DFT results

Compound & Case & Theory & Remark & Activation energy E_a (reference: reactants adsorbed separately) [eV] \\
\hline
the reaction Cu(hfac)(cod)* + H* → Cu(cod)* + Hhfac* on Cu(111) & Hhfac: hexafluoroacetylacetone (enol), cod: 1,5-cyclooctadiene, hfac: hexafluoroacetylacetonate & rev-vdW-DF2 & this method missed its lab check; DFT didn't follow the whole path & 0.64 \\
the reaction Ru(Me-amd)2(CO)2* + H* → Ru(Me-amd)(CO)2* + HMe-amd* on Ru(0001) precovered with 10.1 H per nm² & 1.59 nm² cell, HMe-amd: N,N'-dimethylacetamidine, Me-amd: N,N'-dimethylacetamidinate & optB88-vdW//rev-vdW-DF2 & the same calculation in rev-vdW-DF2 missed its lab check on clean surfaces' barriers; the search may have missed a lower arrangement of the layer; the barrier may be too low, as DFT didn't follow the whole path; DFT didn't follow the whole path & 0.83 \\
NH3(a) + I(a) → NH2(a) + HI(a) on Al3Ti(110) (Al-terminated) & - & optB88-vdW//rev-vdW-DF2 & the same calculation in rev-vdW-DF2 missed its lab check; a lower minimum lies just before the saddle & 1.45 \\
the reaction Al(CH3)2* + RhCl3* → Al(CH3)2Cl* + RhCl2* on Rh(111) & - & RPBE//rev-vdW-DF2 & close to its periodic image, so may depend on the cell's size; only an estimate, as no saddle converged & 0.28 \\
the reaction acac* + H2O* → Hacac* + OH* on Mo(111) & Hacac: acetylacetone (enol), acac: acetylacetonate & r2SCAN+rVV10//rev-vdW-DF2 & the same calculation in rev-vdW-DF2 missed its lab check & 0.20 \\
reaction Ir(CH2CHCHCH2)(Cp)* + O* → Ir(CH2CHCHCH2)* + cyclo[CH(O)CHCHCHCH]* on Ir(111) & - & rev-vdW-DF2 & this method missed its lab check; the path may rise further; only an estimate, as no saddle converged & 0.96 \\
the reaction MoI4* + SiI3* → MoI3* + SiI4* on Si-terminated tetragonal MoSi2(112) & - & r2SCAN+rVV10//rev-vdW-DF2 & the same calculation in rev-vdW-DF2 missed its lab check; close to its periodic image, so may depend on the cell's size; only an estimate, as no saddle converged & 1.02 \\